Simulation summary

formula, symmetry, case, functional, remark, result
scandium trialuminide (Al3Sc), Pm-3m, "slip by 1/2[1-10] on the (111) plane, between atomic planes 2.38 Å apart, under 2% compressive biaxial strain in the plane", r2SCAN, -, "length of the slip vector, b 2.832 Å"
polar o-phase (Pca21) Hf0.5Zr0.5O2(001) with RuAl(110) top and bottom contacts shorted together, -, "8 cation planes thick, ordered alloy, CsCl-type RuAl strained to fit the film, abrupt single-domain model, polarization counted from cubic fluorite", r2SCAN+rVV10, not checked against measurements, out-of-plane polarisation at the film centre normalised to the bulk value 100 %
atomic F adlayer on Al/Co-terminated CoAl(110), -, 0.91 nm² cell, RPBE//rev-vdW-DF2, not checked against measurements, "average formation energy per adsorbate at a coverage of 1.1 nm⁻², relative to gas-phase F2 -3.21 eV; average formation energy per adsorbate at a coverage of 4.4 nm⁻², relative to gas-phase F2 -3.35 eV; average formation energy per adsorbate at a coverage of 8.8 nm⁻², relative to gas-phase F2 -3.33 eV"
an NbOI2-type monolayer of NbOCl2, -, "at -2% strain along the halogen-bridged axis with the other axis held, uniform polarization reversal at fixed lattice", HSE06 on r2SCAN+rVV10 geometries, not checked against measurements; not at this method's own saddle, switching barrier 43.72 meV per 8-atom cell
interstitial O near the interface of amorphous Al2O3 on amorphous InGaZnO4, -, "5.3 Å into the amorphous InGaZnO4 from interface 2, bonded to 1 Ga + 1 O + 1 Zn at charge +2, bonded to 1 Ga + 2 In at charge -2", HSE06, one site in one model; a metastable level; the glass itself may hold the carrier; this method missed its lab check; includes rebonding, mass-weighted displacement ΔQ between charge states 0 and -1 13.5 amu^½ Å
one additional N atom incorporated in an amorphous TiSi matrix, -, "in one cell, at the most stable site, with nearby atoms Si 1.80, Ti 2.06, Ti 2.07, Ti 2.19, Ti 2.19, Ti 2.35 Å away", r2SCAN, a learned potential made the glass, AIM charge of N -2.04 e; approximate partial volume of N 2.2 Å3; maximum host-atom displacement (Si atom) 0.75 Å
clean NiAl(110) surface, -, "surface Ni atom (bonded to 6 Al and 4 Ni, and to Si of the adsorbate; 0.1 Å below the adsorbate-free surface's top heavy atom; one of 2 alike) beside intact adsorbed SiCl2, coverage 1.08 per nm²", PBEsol ΔSCF on r2SCAN+rVV10 geometries, "its lab check passed, but had no case like this", Ni 2p3/2 core-level binding energy relative to EF (calibrated against one experimental peak) 853.12 eV; binding energy offset of the nickel 2p3/2 photoemission peak from the substrate's own peak 0.25 eV
Co interstitial in carbon-doped oxide (SiCOH) with CH3:Si = 2:3, -, "charge +1, mean over cells' lowest sites", r2SCAN, the glass is a bond-switching model, atoms-in-molecules (AIM) charge on Co 0.81 e; total magnetic moment 2 Bohr magnetons
rutile TiO2 with 2 Y for Ti and 1 O vacancy in 8 formula units, -, "lowest arrangement found, (110) film clamped to the lattice of RuO2, space group Cm, the ideal rutile cell's axes a ≤ b, single domain at 0 K and fixed strain", LDA, "the same calculation in r2SCAN+rVV10 missed its lab check; the rutile cell is partly reconstructed; for one orientation of the dopants; the cell is polar, so this may be a frozen ferroelectric's response; undoped rutile TiO2 comes out much too soft", lowest principal static dielectric constant 14.3; intermediate principal value of the static permittivity tensor 36.7; largest principal zero-frequency dielectric constant 48.2
vacuum-separated HfO2 (100) slab containing 2 cation planes and constructed from the non-centrosymmetric orthorhombic structure (space group Pca2_1), -, "polar axis c, with 2 × (O replaced by 2 F) on each face per 25 Å² cell", one-shot HSE06 on r2SCAN+rVV10 orbitals and geometries, this method missed its lab check; the k-mesh can miss a band edge, bulk-referenced ionization potential (average of the two surfaces) 10.45 eV
copper (Cu), Fm-3m, "Mg_Cu-N_i pair, 108-site supercell", r2SCAN, -, d(Mg–N) in the lowest-energy structure found 2.00 Å
non-crystalline In–Ga–Zn oxide with [In]:[Ga]:[Zn] = 3:1:2, -, "O atom (of a hydroxyl; neighbours Zn at 2.01 Å (which has 4 O), Ga at 2.04 Å (5 O), Zn at 2.23 Å (5 O); H at 0.987 Å; 0.99 Å from the defect) at interstitial H (charge +1; as a hydroxyl; nearest metals In at 2.5 Å, Zn at 2.5 Å, Zn at 2.5 Å, Ga at 2.7 Å and Ga at 3.0 Å)", LAK ΔSCF on r2SCAN geometries, "a learned potential made the glass; without the cell's charged background, about 0.2 eV higher per unit of positive charge", core-electron binding energy shift ΔCEBE of O 1s from the O mean in the defect-free film 1.46 eV
ion-pair production in the gas phase (e + RuClBr → RuBr⁺ + Cl⁻ + e), -, -, B2GP-PLYP-D3(BJ)//ωB97X-D3(BJ), not checked against measurements, thermochemical threshold at 0 K 8.40 eV
gas-phase reaction GaCl2(dmae) → GaCl2 + dmae, -, dmae: 2-dimethylaminoethoxo, PBE0-D3(BJ), -, "d_reactant(Ga-O), leaving ligand 1.810 Å; d_reactant(Ga-N), leaving ligand 2.077 Å; Σ(Wiberg-Mayer bond orders) to the leaving ligand 1.13; q_Bader(leaving ligand) in the reactant -0.50 e; unrelaxed electronic dissociation energy 488 kJ mol⁻¹"
trinickel aluminide (Ni3Al), Pm-3m, "point defect C_{i}, most stable site, C next to 6 Ni, C taken from diamond", r2SCAN, "not checked against measurements; run without spin, though r2SCAN would give the crystal moments", dissolution energy neglecting zero-point vibrations -0.38 eV
4H-silicon carbide, -, "point defect Ag_{Si}, 4H polytype, hexagonal (h) Si site, neutral, 3 unpaired electrons, 1e20 defects/cm³", HSE06 (partly with r2SCAN force constants) + T-matrix and Boltzmann transport, "the same calculation in r2SCAN missed its lab check; leaves out scattering by the defect's spin or reorientation; from a small supercell, whose images affect the defect strongly", phonon thermal conductivity normal to the c-axis at room temperature 172 W m⁻¹ K⁻¹; κL ∥ c at room temperature 150 W m⁻¹ K⁻¹